Simulation summary

Within DFT-r2SCAN, monoclinic LiSeAsO (Cm, #8) is found to have a mean first-shell distance at the O site of 1.704 Å.
Within DFT-r2SCAN, monoclinic Sc3BiSeO5 (P2_1/m, #11) (remark: doubtful: the result may have an error that comes from the set-up or the analysis) is found to have a mean first-shell distance at the O site of 2.253 Å.